Computed values

rhombohedral Nb₃C₂ (#167) by PBEsol -> density of states within about 0.4 eV of the Fermi level 0.439 states/eV per atom
Cu2HgGeSe2Te2 (Fmm2), (110) surface, 6.0 Å film by r2SCAN -> electron affinity 4.57 eV
orthorhombic Ca₂CdAsBi(110) surface (#36), 8.6 Å thick layer by N12 -> ionization energy 2.79 eV
cubic AgPd₂Sb(110) surface (#225), 6.8 Å thick layer by r2SCAN+SOC (remark: doubtful) -> density of states within about 0.2 eV of the Fermi level 0.439 states/eV per atom
monoclinic Cu₃Pt₄Cr (#12) by HSE06 (remark: doubtful: the average over energy may be far from the value at the Fermi level itself, and can even change the other way) -> spin polarisation near the Fermi level 14.25 %
ZnMg₂O₃, (001) slab, film thickness ~13 Å, {100}-oriented with respect to the parent cubic axes by LDA -> calculated smallest direct gap 2.622 eV
rhombohedral RhKSe₂ (#166) by PET-MAD-S 1.6 (machine-learned potential) -> elastic constant C44 33.12 GPa, Poisson's ratio (Hill average) 0.264
orthorhombic IrRuO₄(010) surface (#65), 6.3 Å thick layer by PBEsol+DMFT -> largest lasting moment of a d shell in the paramagnet 0.356 μB, largest instantaneous moment of a d shell 1.478 μB, mass enhancement of the quasiparticles 1.288
hexagonal ScFrSe₂ (#194), phosphorus substituting for selenium, substituted fraction x = 1/16 by r2SCAN -> net spin moment of the cell 1 μB, largest spin moment on one atom 0.453 μB
triclinic CoSb₂F₁₂ (#2) by PBEsol+DMFT -> calculated band gap 3.75 eV
trigonal Hf₃Cd₂MgN₆ (#157) by RPA@r2SCAN -> energy of formation -1.07 eV/atom
tetragonal Ba₂AsH (#129) by HSE06 -> calculated band gap 1.31 eV
monoclinic Pd₃Fe (#12), cadmium substituting for palladium (site 3 of 3), substituted fraction x = 1/24 by r2SCAN -> density of states within about 0.4 eV of the Fermi level 0.609 states/eV per atom, spin polarisation near the Fermi level -47.34 %, net spin moment of the cell 34.27 μB, largest spin moment on one atom 3.599 μB
orthorhombic ZrMnCuS₄ (#74), neutral manganese-on-zirconium antisite, calculated in a cell of 28 atoms by r2SCAN -> mean outward shift of the defect site's first shell of neighbours -0.111 Å, largest shift of a host atom 0.135 Å
RbTl2InBr4 (P2/m), neutral In vacancy, 32-atom cell by mBEEF -> calculated widest gap near the Fermi level 1.820 eV, calculated gap between filled and empty levels 0.000 eV
wolframite WNiO₄(010) surface, 5.6 Å thick layer by vdW-DF (remark: not the ground state) -> ionization energy 7.51 eV
monoclinic Hf₂Sc₃N₄ (#12) by LDA -> density of states within about 0.4 eV of the Fermi level 0.314 states/eV per atom
orthorhombic In₂TeS (#31) by PBEsol (remark: doubtful: the cell and its end members may not have kept one structure) -> energy of mixing from InS and InTe in the Pnnm structure 45.43 meV/atom
tetragonal Fe₄HfGe₂ (#136), neutral iron vacancy, calculated in a cell of 28 atoms by r2SCAN -> density of states within about 0.4 eV of the Fermi level 0.593 states/eV per atom, spin polarisation near the Fermi level -27.17 %, net spin moment of the cell 36.88 μB, largest spin moment on one atom 2.850 μB
MnRu2As (P4/mmm) by r2SCAN -> density of states within about 0.4 eV of the Fermi level 0.518 states/eV per atom, spin polarisation near the Fermi level 65.75 %, largest spin moment on one atom 3.630 μB
triclinic ReMg₇P₄N₁₂ (#1), middle pair by PBEsol -> calculated gap between filled and empty levels 0.693 eV
YAgSSe (R-3m), P substituting for S, 1 in 8 by r2SCAN+D3(BJ)-ATM -> net spin moment of the cell 1 μB, largest spin moment on one atom 0.404 μB
monoclinic HfSbTe₄ (#12), free-standing 2D crystal, 2L by r2SCAN+D3(BJ) -> cleavage energy 0.34 J/m2
triclinic Ga₂In₄B₂As₇N (#1), short dopant–dopant distance by SCAN+rVV10 (remark: doubtful: it includes the strain energy of another functional's geometry) -> interaction energy of the pair (negative for attraction) -0.078 eV